Calculated properties

* YSb3Te6 (R3m): r2SCAN+D4 with independent particles and HSE06's gap, at long wavelengths independent-particle birefringence Δn in the long-wavelength limit 0.497, static refractive index in the independent-particle approximation 5.03
* CoPd5 (Cmmm): r2SCAN bulk elastic modulus 180 GPa
* ScAsTe (P4/nmm, #129): r2SCAN+rVV10 formation energy from the elements -1.12 eV atom⁻¹
* Gd3GaO6 (Cmc21, #36): HSE06 calculated Eg^dir 5.43 eV, calculated fundamental gap including spin–orbit effects 5.26 eV